Calculated properties

CdSe (space group P42/mnm), (001) slab, 6.5-Å-thick slab by HSE06 -> ⟨d_NN⟩ 2.598 Å, film thickness measured between the outermost atomic centers 4.657 Å, smallest interatomic separation 2.584 Å
IrNi2Sb6 (space group P-31m) by PBEsol -> C33 146.2 GPa, C44 87.58 GPa, Poisson's ratio ν_H in the Hill approximation 0.243, speed of sound (longitudinal, polycrystalline) 4.720 km s⁻¹, shear sound speed (polycrystalline) 2.752 km s⁻¹, Θ_D (elastic) 328.4 K
K2CoS2 (space group Ibam) by HSE06 (remark: not the ground state) -> a 6.777 Å, unit-cell edge length b 12.64 Å, c-axis lattice parameter 6.187 Å
Cd4HgZn3Se8 (space group P3m1), Sb_Se (site 4 of 8), substituted fraction x = 1/24 by MS1 (remark: doubtful: the moment doesn't fit the electron count, so bands are partly filled on this k-mesh) -> total spin magnetic moment of the cell 0.546 Bohr magnetons, highest spin moment of any atom 0.117 Bohr magnetons
RbCl3 (space group R-3m), F_Cl (2-fold site), 2.08% F doping by HSE06 -> calculated width of the largest electronic gap close to E_F 3.074 eV, calculated ε(lowest unoccupied) − ε(highest occupied) 3.074 eV
CsAu3S2 (space group P-3m1), Cl_S, substituted fraction x = 1/12 by SCAN+rVV10 (remark: doubtful: it includes the strain energy of another functional's geometry) -> energy of substitution 0.77 eV
TaGaOCl4 (space group C2) by HISS+SOC -> calculated minimum direct band gap 3.451 eV, reciprocal of the direction-averaged inverse hole effective mass 0.793 m_e
BAs, (110)-cut slab, thickness ≈ 12 Å by PBEsol -> a 3.378 Å, unit-cell edge length b 4.778 Å, ⟨d_NN⟩ 2.043 Å, thickness t measured between outermost atomic centres 10.48 Å